Q: What does HSE06 give for Zn3TeSe2 (Imm2, no. 44)?
A: The calculated smallest direct band-gap energy Eg,dir is 2.12 eV.

Q: What does r2SCAN+rVV10 give for RhVS4 (P-3m1)?
A: The calculated bandgap energy is 0.00 eV.

Q: What does HSE06 give for Ca2Mg7Al3P9 (P6_3, no. 173)?
A: The calculated bandgap energy is 1.90 eV.

Task: estimate the r2SCAN result for Li2Tc4O9 (P-3c1, no. 165).
Answer: V/N 10.5 A^3/atom